Simulation summary

DFT-r2SCAN gives K4AcPu3O12 (I4/mmm) an ab-plane effective electron mass of 4.7 m₀.
DFT-r2SCAN predicts that NdGeSi (Imma, orthorhombic) has a bulk modulus K of 77 GPa.
DFT-r2SCAN predicts that Sr5Ag2Au (I4/mcm, tetragonal) has a number of electrons outside the atoms per formula unit of 0.22.
DFT-r2SCAN predicts that lithium niobite (P6_3/mmc, hexagonal) has a mean Bader charge on lithium atoms of 0.91 e, a mean Bader charge on niobium atoms of 1.79 e and a mean Bader charge on oxygen atoms of -1.35 e.